Calculated properties

[r2SCAN on r2SCAN+rVV10 geometries] amorphous SiO2, reaction Si-O + HF → Si-F + H-O of one molecule with one Si-O bond, lowest found in a search over such bonds (remark: barely checked against measurements; a learned potential made the glass; probably about 0.2 eV too low, to judge by coupled cluster on molecules): E(TS) − E(free molecule) − E(empty glass) = 0.57 eV
[r2SCAN on r2SCAN+rVV10 geometries] Si36F8O68 model of FSG (SiOF) containing 7 atom % F, reaction Si-F + NH3 → Si-NH2 + HF of one molecule with one Si-F bond, one 1.58 Å bond taken as typical, bond lengths at the attacked Si: 1.58 Å to F and 1.60, 1.62, 1.62 Å to O, outgoing F attached to 1 Si (remark: barely checked against measurements; the glass is a bond-switching model; probably about 0.2 eV too low, to judge by coupled cluster on molecules): E(TS) − E(free molecule) − E(empty glass) = 1.10 eV, E_TS − E(lowest state of the molecule beside the bond) = 1.34 eV
[optB88-vdW//r2SCAN+rVV10] bare W(110), reaction Hf(NMe2)4 → C8H23HfN4* + H* (by C-H scission; Hf(NMe2)4 = tetrakis(dimethylamido)hafnium) at a full inhibitor layer of hexafluoroacetylacetone (enol) (bound by Hhfac → C5HO2F6* + ½ H2; 2.0 per nm²), 1.48 nm² cell (remark: not checked against measurements; the inhibitors move aside, over an unknown barrier): E_TS relative to the separated reactants = -0.66 eV, ΔE‡ (from the adsorbed state) = 0.53 eV, ΔE_TS, inhibited minus uninhibited surface, each at its best site = 2.27 eV
[optB88-vdW//r2SCAN+rVV10] clean (0001) surface of ruthenium, reaction Ru(tmm)(CO)3 → Ru(tmm)(CO)2* + CO* (Ru(tmm)(CO)3 = tricarbonyl(trimethylenemethane)ruthenium) at a full inhibitor layer of thiophene (bound by thiophene → C4H4S*; 2.5 per nm²), less one molecule per cell,, 1.57 nm² of surface per supercell (remark: not checked against measurements; from a constrained structure, not a true saddle; the inhibitors move aside, over an unknown barrier; the top may be a constrained point on the way into the layer): E_TS relative to the separated reactants = -0.25 eV, ΔE_TS, inhibited minus uninhibited surface, each at its best site = 2.90 eV